Computed values

baddeleyite-type hafnium oxide, nickel substituting for hafnium; DFT-HSE06; nearest-neighbour distance dNN of Ni (neighbour: O), charge +2 1.84 Å; off-centre displacement of the Ni atom at charge +2 0.42 Å; nearest-neighbour distance dNN of Ni (neighbour: O), charge +1 1.85 Å; off-centre displacement of the Ni atom at charge +1 0.42 Å; nearest-neighbour distance dNN of Ni (neighbour: O), charge -1 1.86 Å; off-centre displacement of the Ni atom at charge -1 0.32 Å
ZrO2 (zirconia) (Pca2_1, #29), nickel substituting for zirconium; DFT-r2SCAN; nearest-neighbour distance dNN of Ni (neighbour: O), charge +2 1.82 Å; off-centre displacement of the Ni atom at charge +2 0.55 Å; nearest-neighbour distance dNN of Ni (neighbour: O), charge +1 1.88 Å; off-centre displacement of the Ni atom at charge +1 0.40 Å; nearest-neighbour distance dNN of Ni (neighbour: O), charge -4 1.85 Å; off-centre displacement of the Ni atom at charge -4 1.29 Å
corundum-type gallium oxide, nickel substituting for gallium; DD-RSH-CAM; nearest-neighbour distance dNN of Ni (neighbour: O), charge +3 1.92 Å; off-centre displacement of the Ni atom at charge +3 0.29 Å; nearest-neighbour distance dNN of Ni (neighbour: O), charge +2 1.90 Å; off-centre displacement of the Ni atom at charge +2 0.23 Å; nearest-neighbour distance dNN of Ni (neighbour: O), charge 0 1.93 Å; off-centre displacement of the Ni atom at charge 0 0.04 Å
ferroelectric lithium niobate, nickel in an interstitial position; DFT-HSE06; nearest-neighbour distance dNN of Ni (neighbour: O), charge +4 1.83 Å; nearest-neighbour distance dNN of Ni (neighbour: O), charge +3 1.86 Å; nearest-neighbour distance dNN of Ni (neighbour: O), charge +2 2.05 Å; nearest-neighbour distance dNN of Ni (neighbour: O), charge +1 2.01 Å; nearest-neighbour distance dNN of Ni (neighbour: O), charge 0 1.80 Å
alpha-alumina (R-3c, #167), nickel substituting for aluminum; DFT-HSE06 (remark: this charge state isn't settled); nearest-neighbour distance dNN of Ni (neighbour: O), charge +1 1.87 Å; off-centre displacement of the Ni atom at charge +1 0.11 Å; nearest-neighbour distance dNN of Ni (neighbour: O), charge 0 1.88 Å; off-centre displacement of the Ni atom at charge 0 0.05 Å
tetragonal barium titanate, nickel substituting for barium; DFT-r2SCAN (remark: the perfect host is probably unstable at 0 K; this charge state isn't settled); nearest-neighbour distance dNN of Ni (neighbour: O), charge 0 1.88 Å; off-centre displacement of the Ni atom at charge 0 1.57 Å